Simulation summary

formula	space group	case	theory	remark	specific surface energy [J m⁻²]
Cr2W3(1 1 0)	P4/mmm	6.4 Å film	GGA-PBEsol	-	3.55
Zn4Pd5Pt4(1 1 0)	I4/m	20.5 Å film	GGA-PBEsol	-	2.00
PtCsF6(11-20)	R-3m	8.0 Å film	BLYP	doubtful: it includes the strain energy of another functional's geometry	0.10
Au3Pt(1 1 0)	Pmmm	11.6 Å film	r²SCAN	-	1.07